Computed values

Calculations on 8H-ZnS in P63mc, #186 with r²SCAN yield a lattice thermal conductivity along the most conductive direction at 300 K (BTE, r2SCAN) of 29.04 W m-1 K-1, a κ-weighted median phonon MFP (r2SCAN, BTE, 300 K) of 300.6 nm, a directionally averaged lattice thermal conductivity κl at 300 K for a monoisotopic composition (Peierls–Boltzmann equation, r2SCAN) of 29.57 W m-1 K-1 and a Γ_4ph/Γ_total of heat-carrying phonons at 300 K (r2SCAN, BTE) of 17 %.
Calculations on Zn2Pt3O8 in C2/m, #12 (temperature: 300) with r²SCAN yield a lattice thermal conductivity along the most conductive direction at 300 K (BTE, r2SCAN) of 47.68 W m-1 K-1, a lowest directional κL at 300 K (r2SCAN) of 7.77 W m-1 K-1, a lattice thermal conductivity anisotropy κ_max/κ_min at 300 K (r2SCAN) of 6.1, a directionally averaged lattice thermal conductivity κl at 300 K for a monoisotopic composition (Peierls–Boltzmann equation, r2SCAN) of 32.94 W m-1 K-1, a mode-averaged phonon linewidth normalized by frequency at 300 K with the r2SCAN meta-GGA of 0.8 % and a Γ_4ph/Γ_total of heat-carrying phonons at 300 K (r2SCAN, BTE) of 6 %.
With r²SCAN, we obtain for MgZnB2O5 in P-1, #2 (temperature: 300) a lattice thermal conductivity along the most conductive direction at 300 K (BTE, r2SCAN) of 4.76 W m-1 K-1, a directionally averaged lattice thermal conductivity κl at 300 K for a monoisotopic composition (Peierls–Boltzmann equation, r2SCAN) of 3.25 W m-1 K-1, a Γ_4ph/Γ_total of heat-carrying phonons at 300 K (r2SCAN, BTE) of 17 % and a κ-weighted median phonon MFP (r2SCAN, BTE, 300 K) of 7.0 nm.
Calculations on RbSrBiO3 in P-3, #147 with r²SCAN yield a lattice thermal conductivity along the most conductive direction at 300 K (BTE, r2SCAN) of 1.06 W m-1 K-1, a κ-weighted median phonon MFP (r2SCAN, BTE, 300 K) of 7.0 nm, a directionally averaged lattice thermal conductivity κl at 300 K for a monoisotopic composition (Peierls–Boltzmann equation, r2SCAN) of 0.96 W m-1 K-1 and a Γ_4ph/Γ_total of heat-carrying phonons at 300 K (r2SCAN, BTE) of 19 %.
With r²SCAN, we obtain for BeRh2O4 in Pnma, #62 (temperature: 300, grain: 20) a lattice thermal conductivity along the most conductive direction at 300 K (BTE, r2SCAN) of 74.07 W m-1 K-1, a directionally averaged lattice thermal conductivity κl at 300 K for a monoisotopic composition (Peierls–Boltzmann equation, r2SCAN) of 67.38 W m-1 K-1, a Γ_4ph/Γ_total of heat-carrying phonons at 300 K (r2SCAN, BTE) of 1 % and a κ-weighted median phonon MFP (r2SCAN, BTE, 300 K) of 208.2 nm.
Calculations on CeThN2Te in I4mm, #107 (temperature: 300) with r²SCAN yield a lattice thermal conductivity along the most conductive direction at 300 K (BTE, r2SCAN) of 11.57 W m-1 K-1, a lowest directional κL at 300 K (r2SCAN) of 2.81 W m-1 K-1, a lattice thermal conductivity anisotropy κ_max/κ_min at 300 K (r2SCAN) of 4.1, a directionally averaged lattice thermal conductivity κl at 300 K for a monoisotopic composition (Peierls–Boltzmann equation, r2SCAN) of 8.79 W m-1 K-1, a mode-averaged phonon linewidth normalized by frequency at 300 K with the r2SCAN meta-GGA of 1.2 % and an off-diagonal share of the lattice thermal conductivity at 300 K from r2SCAN Boltzmann transport of 1 %.
Calculations on LaPaN2Se in Amm2, #38 (temperature: 300) with r²SCAN+rVV10 yield a lattice thermal conductivity along the most conductive direction at 300 K (BTE, r2SCAN) of 16.06 W m-1 K-1, a κ_lat along the lowest-conductivity axis (T = 300 K, r2SCAN+rVV10) of 4.39 W m-1 K-1, a maximum-to-minimum directional phonon thermal conductivity ratio at 300 K from vdW-corrected r²SCAN of 3.7, a directionally averaged lattice thermal conductivity κl at 300 K for a monoisotopic composition (Peierls–Boltzmann equation, r2SCAN) of 11.61 W m-1 K-1, a r2SCAN+vdW average phonon linewidth-to-frequency ratio at 300 K of 1.0 % and an off-diagonal share of the lattice thermal conductivity at 300 K from r2SCAN Boltzmann transport of 1 %.
Calculations on Y2MoO3(SeO3)3 in P-1, #2 with r²SCAN yield a lattice thermal conductivity along the most conductive direction at 300 K (BTE, r2SCAN) of 4.95 W m-1 K-1, a κ-weighted median phonon MFP (r2SCAN, BTE, 300 K) of 38.5 nm, a directionally averaged lattice thermal conductivity κl at 300 K for a monoisotopic composition (Peierls–Boltzmann equation, r2SCAN) of 3.83 W m-1 K-1 and a Γ_4ph/Γ_total of heat-carrying phonons at 300 K (r2SCAN, BTE) of 5 %.
With r²SCAN, we obtain for LuYAl2O6 in Pmc21, #26 (temperature: 300, grain: 20) a lattice thermal conductivity along the most conductive direction at 300 K (BTE, r2SCAN) of 9.53 W m-1 K-1, a directionally averaged lattice thermal conductivity κl at 300 K for a monoisotopic composition (Peierls–Boltzmann equation, r2SCAN) of 9.24 W m-1 K-1, a Γ_4ph/Γ_total of heat-carrying phonons at 300 K (r2SCAN, BTE) of 4 % and a κ-weighted median phonon MFP (r2SCAN, BTE, 300 K) of 95.2 nm.
With r²SCAN, we obtain for RhBO3 in R-3c (temperature: 300, grain: 20) a lattice thermal conductivity along the most conductive direction at 300 K (BTE, r2SCAN) of 65.60 W m-1 K-1, a directionally averaged lattice thermal conductivity κl at 300 K for a monoisotopic composition (Peierls–Boltzmann equation, r2SCAN) of 63.45 W m-1 K-1, a Γ_4ph/Γ_total of heat-carrying phonons at 300 K (r2SCAN, BTE) of 3 % and a κ-weighted median phonon MFP (r2SCAN, BTE, 300 K) of 153.4 nm.
Calculations on olivine-type NaHoGeO4 with r²SCAN yield a lattice thermal conductivity along the most conductive direction at 300 K (BTE, r2SCAN) of 5.83 W m-1 K-1, a κ-weighted median phonon MFP (r2SCAN, BTE, 300 K) of 34.8 nm, a directionally averaged lattice thermal conductivity κl at 300 K for a monoisotopic composition (Peierls–Boltzmann equation, r2SCAN) of 4.64 W m-1 K-1 and a Γ_4ph/Γ_total of heat-carrying phonons at 300 K (r2SCAN, BTE) of 5 %.
Calculations on behierite (TaBO4) (temperature: 300) with r²SCAN yield a lattice thermal conductivity along the most conductive direction at 300 K (BTE, r2SCAN) of 52.06 W m-1 K-1, a directionally averaged lattice thermal conductivity κl at 300 K for a monoisotopic composition (Peierls–Boltzmann equation, r2SCAN) of 46.25 W m-1 K-1, a Γ_4ph/Γ_total of heat-carrying phonons at 300 K (r2SCAN, BTE) of 2 % and a κ-weighted median phonon MFP (r2SCAN, BTE, 300 K) of 186.4 nm.
With r²SCAN+rVV10, we obtain for SrCa2Bi2 in P-3m1 (temperature: 300) a lattice thermal conductivity along the most conductive direction at 300 K (BTE, r2SCAN) of 2.75 W m-1 K-1, a smallest principal value of the lattice thermal conductivity tensor at 300 K from the Boltzmann transport equation with r²SCAN of 2.50 W m-1 K-1, a lattice thermal conductivity anisotropy ratio κ_max/κ_min at 300 K (BTE, r2SCAN) of 1.10, a directionally averaged lattice thermal conductivity κl at 300 K for a monoisotopic composition (Peierls–Boltzmann equation, r2SCAN) of 2.59 W m-1 K-1, an average phonon linewidth-to-frequency ratio at 300 K from the Boltzmann transport equation with r2SCAN of 1.7 % and a κ-weighted median phonon MFP (r2SCAN, BTE, 300 K) of 46.7 nm.
With r²SCAN, we obtain for Cs3CuTiS4 in P2/c (temperature: 300) a lattice thermal conductivity along the most conductive direction at 300 K (BTE, r2SCAN) of 0.68 W m-1 K-1, a smallest principal value of the lattice thermal conductivity tensor at 300 K from the Boltzmann transport equation with r²SCAN of 0.25 W m-1 K-1, a lattice thermal conductivity anisotropy ratio κ_max/κ_min at 300 K (BTE, r2SCAN) of 2.69, a directionally averaged lattice thermal conductivity κl at 300 K for a monoisotopic composition (Peierls–Boltzmann equation, r2SCAN) of 0.44 W m-1 K-1, a mode-averaged phonon linewidth normalized by frequency at 300 K with the r2SCAN meta-GGA of 4.9 % and an off-diagonal share of κ_lat at 300 K with the r2SCAN meta-GGA of 25 %.
Calculations on Ba3TeO6 in P21/c, #14 (temperature: 300) with r²SCAN yield a lattice thermal conductivity along the most conductive direction at 300 K (BTE, r2SCAN) of 0.72 W m-1 K-1, a directionally averaged lattice thermal conductivity κl at 300 K for a monoisotopic composition (Peierls–Boltzmann equation, r2SCAN) of 0.66 W m-1 K-1, a Γ_4ph/Γ_total of heat-carrying phonons at 300 K (r2SCAN, BTE) of 21 % and a κ-weighted median phonon MFP (r2SCAN, BTE, 300 K) of 1.0 nm.
With r²SCAN+rVV10, we obtain for NdY2O3Br3 in P4/nmm, #129 (temperature: 300) a lattice thermal conductivity along the most conductive direction at 300 K (BTE, r2SCAN) of 6.96 W m-1 K-1, a directionally averaged lattice thermal conductivity κl at 300 K for a monoisotopic composition (Peierls–Boltzmann equation, r2SCAN) of 4.90 W m-1 K-1, a Γ_4ph/Γ_total of heat-carrying phonons at 300 K (r2SCAN, BTE) of 10 % and a κ-weighted median phonon MFP (r2SCAN, BTE, 300 K) of 9.1 nm.
Calculations on CsAgHg3O4 in P-42m, #111 (temperature: 300) with r²SCAN yield a lattice thermal conductivity along the most conductive direction at 300 K (BTE, r2SCAN) of 0.48 W m-1 K-1, a smallest principal value of the lattice thermal conductivity tensor at 300 K from the Boltzmann transport equation with r²SCAN of 0.40 W m-1 K-1, a lattice thermal conductivity anisotropy ratio κ_max/κ_min at 300 K (BTE, r2SCAN) of 1.20, a directionally averaged lattice thermal conductivity κl at 300 K for a monoisotopic composition (Peierls–Boltzmann equation, r2SCAN) of 0.45 W m-1 K-1, a mode-averaged phonon linewidth normalized by frequency at 300 K with the r2SCAN meta-GGA of 6.9 % and an off-diagonal share of κ_lat at 300 K with the r2SCAN meta-GGA of 45 %.
Calculations on CsScO2 in Pna21 (temperature: 300) with r²SCAN yield a lattice thermal conductivity along the most conductive direction at 300 K (BTE, r2SCAN) of 1.28 W m-1 K-1, a directionally averaged lattice thermal conductivity κl at 300 K for a monoisotopic composition (Peierls–Boltzmann equation, r2SCAN) of 1.21 W m-1 K-1, a Γ_4ph/Γ_total of heat-carrying phonons at 300 K (r2SCAN, BTE) of 21 % and a κ-weighted median phonon MFP (r2SCAN, BTE, 300 K) of 1.2 nm.
Calculations on Li2CeN2 in P-3m1, #164 (temperature: 300) with r²SCAN yield a lattice thermal conductivity along the most conductive direction at 300 K (BTE, r2SCAN) of 8.38 W m-1 K-1, a directionally averaged lattice thermal conductivity κl at 300 K for a monoisotopic composition (Peierls–Boltzmann equation, r2SCAN) of 7.47 W m-1 K-1, a Γ_4ph/Γ_total of heat-carrying phonons at 300 K (r2SCAN, BTE) of 9 % and a κ-weighted median phonon MFP (r2SCAN, BTE, 300 K) of 31.2 nm.
Calculations on Sr2BiSbO6 in P21/c, #14 (temperature: 300) with r²SCAN yield a lattice thermal conductivity along the most conductive direction at 300 K (BTE, r2SCAN) of 1.94 W m-1 K-1, a directionally averaged lattice thermal conductivity κl at 300 K for a monoisotopic composition (Peierls–Boltzmann equation, r2SCAN) of 1.86 W m-1 K-1, a mode-averaged phonon linewidth normalized by frequency at 300 K with the r2SCAN meta-GGA of 5.0 %, an off-diagonal share of κ_lat at 300 K with the r2SCAN meta-GGA of 28 %, a Γ_4ph/Γ_total of heat-carrying phonons at 300 K (r2SCAN, BTE) of 14 % and a κ-weighted median phonon MFP (r2SCAN, BTE, 300 K) of 3.8 nm.
With r²SCAN+rVV10, we obtain for LiBaLuO3 in Cmcm (temperature: 300) a lattice thermal conductivity along the most conductive direction at 300 K (BTE, r2SCAN) of 7.02 W m-1 K-1, a maximum-to-minimum directional phonon thermal conductivity ratio at 300 K from vdW-corrected r²SCAN of 2.5, a directionally averaged lattice thermal conductivity κl at 300 K for a monoisotopic composition (Peierls–Boltzmann equation, r2SCAN) of 4.86 W m-1 K-1, a r2SCAN+vdW average phonon linewidth-to-frequency ratio at 300 K of 2.3 %, a Γ_4ph/Γ_total of heat-carrying phonons at 300 K (r2SCAN, BTE) of 11 % and a κ-weighted median phonon MFP (r2SCAN, BTE, 300 K) of 13.5 nm.
With r²SCAN, we obtain for Dy2OS2 in P21/c, #14 (temperature: 300, grain: 5) a lattice thermal conductivity along the most conductive direction at 300 K (BTE, r2SCAN) of 4.31 W m-1 K-1, a directionally averaged lattice thermal conductivity κl at 300 K for a monoisotopic composition (Peierls–Boltzmann equation, r2SCAN) of 3.76 W m-1 K-1, a Γ_4ph/Γ_total of heat-carrying phonons at 300 K (r2SCAN, BTE) of 4 % and a κ-weighted median phonon MFP (r2SCAN, BTE, 300 K) of 45.0 nm.
With r²SCAN, we obtain for spinel CdGa2O4 in Fd-3m a lattice thermal conductivity along the most conductive direction at 300 K (BTE, r2SCAN) of 11.12 W m-1 K-1, a κ-weighted median phonon MFP (r2SCAN, BTE, 300 K) of 83.4 nm, a directionally averaged lattice thermal conductivity κl at 300 K for a monoisotopic composition (Peierls–Boltzmann equation, r2SCAN) of 11.23 W m-1 K-1 and a Γ_4ph/Γ_total of heat-carrying phonons at 300 K (r2SCAN, BTE) of 4 %.
Calculations on NaCaAs in F-43m, #216 (temperature: 300) with r²SCAN yield a lattice thermal conductivity along the most conductive direction at 300 K (BTE, r2SCAN) of 7.45 W m-1 K-1, a directionally averaged lattice thermal conductivity κl at 300 K for a monoisotopic composition (Peierls–Boltzmann equation, r2SCAN) of 7.51 W m-1 K-1, a Γ_4ph/Γ_total of heat-carrying phonons at 300 K (r2SCAN, BTE) of 12 % and a κ-weighted median phonon MFP (r2SCAN, BTE, 300 K) of 16.8 nm.